a 6-atom Zn cluster on hydroxylated α-Al2O3(0001), with 15.3 bridging OH per nm², lowest flat-lying form by r²SCAN+rVV10 (remark: the flat form isn't level) => closest Zn···Zn contact within the cluster 2.50 Å, shortest adsorbate–O(surface) distance 2.22 Å, total Bader charge of the cluster 0.13 e, total Hirshfeld spin moment of the cluster 0.0 Bohr magnetons, metal–support adhesion energy of the whole cluster, with the free cluster held in its adsorbed shape (positive if bound) 1.84 eV